DFT results

Bi1 Ge2 Sb1 Se5 in R3m, no. 160
functional: r2SCAN+rVV10
volume: 26.1 Å³/atom

BaSrHf2O6 in P4/mmm, -2% biaxial strain in the (001) plane
functional: PET-OMat-S+D3(BJ) (machine-learned potential)
volume: 13.8 Å³/atom

C3 Ge1 Pb3 Sn1 in Pm, no. 6, (100)-plane biaxial strain: -1%
functional: PBEsol
volume: 20.4 Å³/atom

As4 Au1 Gd2 in P-4m2, no. 115
functional: SevenNet-0 (machine-learned potential)
volume: 22.3 Å³/atom

In1 Lu1 O8 Ta2 in P2, no. 3
functional: LDA
volume: 11.9 Å³/atom

Ba2 La1 O6 Ta1 in C2/m, no. 12
functional: PET-MAD-S 1.6 (machine-learned potential)
volume: 16.2 Å³/atom

Ba2 Hf1 Nb1 O6 in P4/mmm, no. 123
functional: r2SCAN
volume: 14.2 Å³/atom

B1 C3 Co1 Sc3 in Cm, no. 8, -0.75% [100] uniaxial strain
functional: PET-OMat-S (machine-learned potential)
volume: 11.5 Å³/atom